Within RPBE ΔSCF on r²SCAN+rVV10 geometries, a surface Mo atom (bonded to H and 10 Mo, and to Si of the adsorbate; level with the adsorbate-free surface's top heavy atom; one of 2 alike) beside intact adsorbed SiH2(NEt2)2 on clean Mo(110) surface (surface coverage 0.65 nm⁻²) (remark: its lab check passed, but had no case like this; at best metastable, as a reacted form is lower) is found to have a Mo 3d5/2 core-level binding energy relative to EF (calibrated against one experimental peak) of 227.56 eV and a Mo 3d5/2 core-level shift with respect to the substrate line of -0.34 eV. Within B2GP-PLYP-D3(BJ)//ωB97X-D3(BJ), the gas-phase dissociation RuH(iPr-amd)(CO)2 → RuH(iPr-amd)(CO) + CO (iPr-amd: N,N'-diisopropylacetamidinato) (remark: not checked against measurements) is found to have a bond dissociation energy (BDE) at 0 K of 2.48 eV.